DFT results

1. reaction Ir(CH2CHCHCH2)(Cp)* → Ir(CH2CHCCH2)(Cp)* + H* on Ir(111) precovered with 5.6 NH per nm², in-plane cell area 1.61 nm²: harmonic transition-state theory on optB88-vdW//rev-vdW-DF2 (remark: the same calculation in rev-vdW-DF2 missed its lab check on clean surfaces' barriers; the layer rearranges into a lower form than its reference; the layer has a lower arrangement that the search missed; counts from the reactant's rearranged layer; the top may be too high, as its layer is in a higher form than the reactant's; the search may have missed a lower arrangement of the layer; may be too fast, as any rise to the separated fragments isn't counted) log10 of the forward rate constant in s⁻¹ (200 °C) 0.9, log10 of the forward rate constant in s⁻¹ (300 °C) 2.9, log10 of the forward rate constant in s⁻¹ (400 °C) 4.3